A sheet of FeNi2Br6 [C2/m] (2 layers) was studied in PBEsol, where its largest on-site spin moment equals 3.537 μB.
Within PBE, Sr3VMnO8 [R3m] is found to have a largest on-site spin moment of 1.377 μB.
Within PBE+U, a (001) slab of lithium chromium oxide (Li2CrO3) [C2/c] (film thickness 9.3 Å) is found to have a largest on-site spin moment of 2.102 μB.
A (11-20) slab of cadmium manganese telluride (CdMnTe2) [P-3m1] (film thickness 8.5 Å) was studied in PBE, where its largest on-site spin moment equals 4.283 μB.
TiVO4 [Pmc21] was studied in HSE06, where its largest on-site spin moment equals 1.036 μB.
A Ge dopant on a Sc site (9-fold site) in ScSbSeTe2 [Cm] (1/6 substitution) was studied in B3LYP, where its largest on-site spin moment equals 0.083 μB.
potassium rhenium iodide (K2ReI6) [Fm-3m] was studied in HSE06, where its largest on-site spin moment equals 2.716 μB.
Within PBE+U, a (100) slab of R-MnO2 (film thickness 18.1 Å) (remark: not the ground state) is found to have a largest on-site spin moment of 3.228 μB.